First-principles data

Co₃Cu₂Al₈ [Cmmm, orthorhombic]
functional: PET-OMat-S (machine-learned potential)
VRH shear modulus G: 57.16 GPa
Young's modulus (Voigt–Reuss–Hill average): 146.7 GPa
Poisson's ratio νH in the Hill approximation: 0.284
vL (polycrystal): 6.408 km/s
polycrystalline transverse sound velocity: 3.522 km/s
Debye temperature from elastic constants: 480.3 K